Computed values

Task: estimate the r²SCAN+D3(BJ) result for ordered Hf0.75Zr0.25Se0.75Te1.25 (P3m1, no. 156).
Answer: electronic density of states near the Fermi level (within about 0.4 eV) 0.158 states/eV per atom

Task: estimate the PBEsol result for a neutral Ir vacancy in IrRhCo2 (I-4m2) (36-atom cell).
Answer: electronic density of states near the Fermi level (within about 0.4 eV) 1.433 states/eV per atom, spin polarisation near the Fermi level -13.83 %, net spin magnetic moment per cell 21.69 Bohr magnetons and maximum local spin moment 1.315 Bohr magnetons

Q: What does r²SCAN+SOC give for a neutral Pd vacancy (site 2 of 4) in Y2ZrPd9 (P4/mmm) (24-atom cell)?
A: The electronic density of states near the Fermi level (within about 0.4 eV) is 0.287 states/eV per atom.

Task: estimate the r2SCAN result for Pt3Si (I4/mcm, no. 140).
Answer: electronic density of states near the Fermi level (within about 0.4 eV) 0.349 states/eV per atom

Q: What does HSEsol give for Sn3Ti5 (P63/mcm, no. 193)?
A: The electronic density of states near the Fermi level (within about 0.4 eV) is 0.495 states/eV per atom.

Q: What does MS-B86bl give for D019 Co3Mo (P63/mmc, no. 194)?
A: The electronic density of states near the Fermi level (within about 0.4 eV) is 0.699 states/eV per atom, the spin polarisation near the Fermi level is 11.16 % and the maximum local spin moment is 0.684 Bohr magnetons.

Task: estimate the r2SCAN result for gold incorporated on the bismuth sublattice (Au_Bi) in BiMg3Rh3 (R-3m, no. 166) (1/4 substitution).
Answer: electronic density of states near the Fermi level (within about 0.4 eV) 0.253 states/eV per atom

Task: estimate the PBEsol result for Ba2Ga3Al4Ge (P-4m2).
Answer: electronic density of states near the Fermi level (within about 0.4 eV) 0.269 states/eV per atom

Q: What does N12 give for 2H-NbSe2 (P63/mmc)?
A: The electronic density of states near the Fermi level (within about 0.4 eV) is 0.731 states/eV per atom.

Task: estimate the r2SCAN result for boron incorporated on the carbon sublattice (B_C) (site 2 of 5) in C5MoTa2Zr2 (Imm2, no. 44) (1/15 substitution).
Answer: electronic density of states near the Fermi level (within about 0.4 eV) 0.305 states/eV per atom

Q: What does PBEsol give for cadmium incorporated on the aluminum sublattice (Cd_Al) (13-fold site) in Al5Ni2RuTi2 (P4/mmm, no. 123) (1/20 substitution)?
A: The electronic density of states near the Fermi level (within about 0.4 eV) is 0.637 states/eV per atom.

Task: estimate the r2SCAN result for a neutral Y-on-Pt antisite in YPt2Ni3 (P6/mmm) (36-atom cell).
Answer: electronic density of states near the Fermi level (within about 0.4 eV) 0.761 states/eV per atom, spin polarisation near the Fermi level -39.85 % and maximum local spin moment 0.555 Bohr magnetons

Q: What does r2SCAN give for a neutral aluminum-on-zirconium antisite (Al_Zr) in Al3TiZr2 (P63/mmc, no. 194) (simulation box of 36 atoms)?
A: The electronic density of states near the Fermi level (within about 0.4 eV) is 0.788 states/eV per atom.

Q: What does r2SCAN give for Pd2AuSe3 (P-3m1)?
A: The electronic density of states near the Fermi level (within about 0.4 eV) is 0.330 states/eV per atom.

Task: estimate the r2SCAN result for SrTiVO5 (C2/c).
Answer: electronic density of states near the Fermi level (within about 0.4 eV) 0.214 states/eV per atom and spin polarisation near the Fermi level 88.53 %

Q: What does r2SCAN give for Ni5OS7 (Cm, no. 8)?
A: The electronic density of states near the Fermi level (within about 0.4 eV) is 0.568 states/eV per atom.

Task: estimate the LDA result for rock-salt NZr.
Answer: electronic density of states near the Fermi level (within about 0.4 eV) 0.313 states/eV per atom

Q: What does r2SCAN give for Al substituting for Ga (site 3 of 3) in FeGa (R-3m) (1 in 13)?
A: The electronic density of states near the Fermi level (within about 0.4 eV) is 0.453 states/eV per atom, the spin polarisation near the Fermi level is -57.48 %, the net spin magnetic moment per cell is 30.88 Bohr magnetons and the maximum local spin moment is 2.729 Bohr magnetons.

Q: What does LAK give for a neutral tantalum vacancy (V_Ta) in AlRu4TaTi2 (R3m, no. 160) (simulation box of 32 atoms)?
A: The electronic density of states near the Fermi level (within about 0.4 eV) is 0.461 states/eV per atom.

Task: estimate the HSE12s result for ScZrTi2P2 (I4mm).
Answer: electronic density of states near the Fermi level (within about 0.4 eV) 0.548 states/eV per atom

Q: What does PBEsol give for cobalt incorporated on the nickel sublattice (Co_Ni) in CrNiPt2 (I-4m2, no. 119) (1/8 substitution)?
A: The electronic density of states near the Fermi level (within about 0.4 eV) is 1.200 states/eV per atom, the spin polarisation near the Fermi level is -3.89 %, the net spin magnetic moment per cell is 1.642 Bohr magnetons and the maximum local spin moment is 2.252 Bohr magnetons.

Task: estimate the r2SCAN result for cadmium incorporated on the silver sublattice (Cd_Ag) (16-fold site) in Ag6Au7 (R-3m, no. 166) (1/24 substitution).
Answer: electronic density of states near the Fermi level (within about 0.4 eV) 0.249 states/eV per atom

Task: estimate the r2SCAN result for a neutral aluminum vacancy (V_Al) in Ag4AlSc5 (P4/mmm, no. 123) (simulation box of 40 atoms).
Answer: electronic density of states near the Fermi level (within about 0.4 eV) 0.828 states/eV per atom

Task: estimate the PBEsol result for AsCa2Rh3 (R-3m, no. 166).
Answer: electronic density of states near the Fermi level (within about 0.4 eV) 0.552 states/eV per atom